Simulation summary

Formula, Symmetry, System, Method, Remark, Substitutional energy [eV]
ordered Sc0.8In0.2N, C2/m, "substitutional carbon on the nitrogen site (C_N) (next to 6 Sc), 1 out of 15", DFT-PBE, doubtful: it includes the strain energy of another functional's geometry, 3.74
SiGe, Pmma, "As substituting for Ge (next to 2 Ge and 2 Si), 1 in 16", DFT-r2SCAN, doubtful: it includes the strain energy of another functional's geometry, 0.57
r-TiAl2, -, "substitutional lead on the aluminum site (Pb_Al) (next to 6 Al and 6 Ti), 1 out of 16", DFT-PBE, -, 1.66
ordered ZnS0.5Se0.5, R3m, "substitutional antimony on the sulfur site (Sb_S), 1 out of 7", PBE+D3, doubtful: it includes the strain energy of another functional's geometry, 2.94
TaWS2Se2, P-6m2, "substitutional antimony on the selenium site (Sb_Se), 1 out of 8", r²SCAN+rVV10, doubtful: it includes the strain energy of another functional's geometry, 2.29
Be4ReGa, F-43m, "Al substituting for Ga, 1 in 4", DFT-PBEsol, -, -0.80
SnGe5, P3m1, "substitutional manganese on the tin site (Mn_Sn), 1 out of 4", DFT-PBE, -, 1.20
orthorhombic SiS2, Ibam, "Sn substituting for Si, 1 in 16", PBE+D3(BJ), -, 1.39
Cd4Zn2S3Se3, P3m1, "substitutional iodine on the sulfur site (I_S) (site 2 of 3), 1 out of 9", DFT-r2SCAN, -, 1.69
BaZnSbF, P4/nmm, "Li substituting for Zn, 1 in 8", DFT-r2SCAN, -, -0.85
Mo3CrN4, P-6m2, "substitutional manganese on the chromium site (Mn_Cr), 1 out of 4", DFT-PBE, doubtful: it includes the strain energy of another functional's geometry, 0.64
HfSSe, P-6m2, "Te substituting for Se, 1 in 8", DFT-PBE, doubtful: it includes the strain energy of another functional's geometry, 0.82